MnFeAl2 (space group Cmcm), (110) face, 12.2 Å thick film / hybrid DFT (HSE06) / D(E) averaged from about 0.2 eV below to about 0.2 eV above EF 0.332 states/eV per atom / spin polarization near the Fermi level -23.13 % / largest local spin magnetic moment μ_spin 3.840 Bohr magnetons
NbRu3Ni2Al4 (space group Amm2), (010) surface, 6.3 Å film / DFT (r2SCAN) / mean NN distance 2.528 angstrom / film thickness measured between the outermost atomic centers 4.416 angstrom / shortest interatomic distance 2.459 angstrom
La2AgIn3 (space group P3m1), neutral In-on-Ag antisite, 36-atom cell, from the pure elements / hybrid DFT (HSE06) (remark: doubtful: it includes the strain energy of another functional's geometry) / E_form -0.13 eV
Y5CS5 (space group C2/m), (100) face, 11.5 Å thick film / HISS / workfunction 3.00 eV
Cu2Sb3 (space group R-3c), (10-10) face, 8.1 Å thick film / DFT (PBEsol) (remark: doubtful: the cells may differ in a second way, such as a distortion that only some of them made, so their differences needn't come from the stated change) / surface energy σ 0.65 J/m²
Fe5Co3PtNi (space group P4mm), (110) surface, 5.8 Å film / DFT (PBEsol) / surface energy σ 2.56 J/m²
CoCr2Te4 (space group C2/m), (110) face, 11.2 Å thick film / hybrid DFT (HSE06) / theoretical electronic band gap 0.00 eV
RbInPo (space group Cmcm), (001) face, 8.3 Å thick film / HSEsol (remark: doubtful: this k-mesh is coarse for a metal) / electron affinity χ 2.81 eV
SrAlSiH (space group P3m1), (11-20) face, 4.2 Å thick film / MACE-MPA-0 (machine-learned potential) / surface energy σ 0.91 J/m²
ScAu5 (space group P-62m), (10-10) surface, 8.6 Å film / WC / D(E) averaged from about 0.2 eV below to about 0.2 eV above EF 0.335 states/eV per atom
Cs3RbPd2H4 (space group Amm2) / MACE-MPA-0 (machine-learned potential) / atomic volume 26.8 Å³/atom
NiAgBi2 (space group P-3m1), (10-10) face, 11.1 Å thick film / DFT (LDA) / workfunction 4.23 eV
UWB4 (space group Cmmm), neutral vacant tungsten site, simulation box of 24 atoms / DFT (LDA) (remark: doubtful) / net spin magnetisation per cell 0.001 Bohr magnetons
TiNbMnRu (space group P4mm), Re substituting for Mn, 1 in 8 / BEEF-vdW / D(E) averaged from about 0.4 eV below to about 0.4 eV above EF 0.413 states/eV per atom
Pb3Sn2S4Se (space group I4mm), (100) surface, 6.2 Å film / HISS+SOC (remark: doubtful: the cells may differ in a second way, such as a distortion that only some of them made, so their differences needn't come from the stated change) / theoretical electronic band gap 0.72 eV
Ba3YSb3 (space group C2/c), titanium substituting for yttrium, 1 out of 4 / optB88-vdW / net spin magnetisation per cell 1 Bohr magnetons / largest local spin magnetic moment μ_spin 0.902 Bohr magnetons